PBEsol (partly with r2SCAN force constants) + T-matrix and Boltzmann transport gives Mg on C's site in 4H-SiC in P63mc (4H polytype, quasi-cubic (k) C site, charge +4, Mg relaxed off the site, like an interstitial beside a vacancy, no free-carrier scattering, averaged over directions) (remark: the same calculation in r2SCAN missed its lab check on dopants that give free carriers; the defect's scattering is probably a little low; from a small supercell, whose images affect the defect strongly; rough, as an atom is too loosely held to be harmonic) a defect density required to reduce the lattice thermal conductivity by 10% at 300 K of 2.4e+18 cm⁻³ and a defect density required to reduce the lattice thermal conductivity by 50% at 300 K of 3.5e+19 cm⁻³.